Simulation summary

ωB97M-V//ωB97X-D3(BJ) gives the gas-phase dissociation SiMe2(CF3)⁺ → SiMe2 + CF3⁺ (remark: not checked against measurements) a ΔE_diss(0 K) of 4.43 eV.
PBEsol ΔSCF on r²SCAN+rVV10 geometries gives a C atom (in C2H6NSi; bonded to 3 H and N; one of 2 alike) of reacted SiH3(NMe2) (split into C2H6NSi (on Ir) and 3 × H (on Ir)) on clean (111) surface of iridium (surface concentration Γ = 0.98 nm⁻²) (remark: not checked against measurements; other products may be lower; the hole is probably overscreened in this small cell; a charge-transfer final state, so the main line may lie higher) a core-level C 1s binding-energy shift (relative to C bonded to 3 H and N in gaseous SiH3(NMe2), after adding the adsorbate-free surface's work function) of 0.03 eV.
r²SCAN+rVV10 predicts that a freestanding (101)-oriented tetragonal HfO2 (P42/nmc) thin film with a thickness of 5 cation layers (indexing cell 3.6 Å × 3.6 Å × 5.2 Å, H2O uptake of 1 per 45 Å² per side) (remark: not checked against measurements) has an E_form from bulk monoclinic P21/c and free molecular H2O at 0 K of 374.1 meV per cation and a parent bulk phase energy with the monoclinic (P21/c) bulk set to zero of 127.8 meV per cation.
r2SCAN gives a Ga atom (bonded to 4 O; 3.76 Å from the defect) at interstitial H (charge -1; as H on metal; nearest metals Ga at 1.6 Å, In at 2.2 Å, Ga at 3.0 Å, Zn at 3.0 Å and Ga at 3.3 Å) in amorphous In-Ga-Zn-O (In:Ga:Zn = 2:3:1) (remark: such values missed their lab check; a learned potential made the glass; usually not the lowest form at this charge; includes a lasting rearrangement of the glass) a ⁷¹Ga quadrupole coupling constant (C_Q) of -12.5 MHz and an electric-field-gradient (EFG) asymmetry η of 0.66.
scalar-relativistic r²SCAN gives a neutral Fe atom interacting with a neutral Tl atom in vacuum (best candidate found for the electronic ground state) an energy separation of the two lowest-lying electronic configurations found at an internuclear distance of 1.3 Å of 0.20 eV, an energy separation of the two lowest-lying electronic configurations found at an internuclear distance of 1.4 Å of 0.38 eV, an energy separation of the two lowest-lying electronic configurations found at an internuclear distance of 1.5 Å of 0.11 eV, an energy separation of the two lowest-lying electronic configurations found at an internuclear distance of 1.6 Å of 0.10 eV, an energy separation of the two lowest-lying electronic configurations found at an internuclear distance of 1.8 Å of 0.09 eV and an energy separation of the two lowest-lying electronic configurations found at an internuclear distance of 2 Å of 0.37 eV.
r2SCAN predicts that a Zn atom (bonded to 4 O; 3.35 Å from the defect) at an O vacancy holding one H (charge +1; as H on metal; the missing O was bonded to 1 In, 1 Ga and 1 Zn; nearest metals Zn at 1.8 Å, Ga at 2.0 Å, In at 2.7 Å, Zn at 3.3 Å and Zn at 3.4 Å) in amorphous In-Ga-Zn-O (In:Ga:Zn = 5:1:6) (remark: not checked against measurements; a learned potential made the glass; without the cell's charged background, about 0.2 eV higher per unit of positive charge; with the core hole its sign may differ) has a Zn 1s BE shift (initial state only) vs. mean Zn BE of the defect-free film of -0.14 eV and an initial-state chemical shift of the Zn 1s XPS binding energy from the same atom's defect-free value of -0.25 eV.
B2GP-PLYP-D3(BJ)//ωB97X-D3(BJ) predicts that the gas-phase ion-pair formation e⁻ + InMePh → InMe⁺ + Ph⁻ + e⁻ (remark: not checked against measurements) has a thermodynamic threshold energy at 0 K of 7.84 eV.
RPBE predicts that Pb substituting for Cu at the Σ5 (310)[001] symmetric tilt grain boundary in fcc Cu (one Pb atom per 0.20 nm² of boundary, pulled along its normal at 0 K with the lateral lattice held, 40-site bicrystal 3.6 Å across at its narrowest with boundaries 12 Å apart) (remark: not checked against measurements) has a change in ideal tensile strength relative to the clean grain boundary of -29.7 %.